{"compound": "zinc-blende GaAs", "space_group": "F-43m", "system": "Te on As's site", "method": "r2SCAN meta-GGA", "Bader charge of the Te atom in charge state +1 [e]": -0.55}